First-principles data

- rhodium aluminide (RhAl) in No. 221, slip by 1/2[11-1] on (112): DFT (r2SCAN) (remark: not checked against measurements) theoretical shear strength from the maximum slope of the γ-surface slip path, with relaxation only perpendicular to the slip plane 15.34 GPa, generalized stacking fault energy (GSFE) at the end of the slip path, relaxed only normal to the fault plane 1567 mJ/m²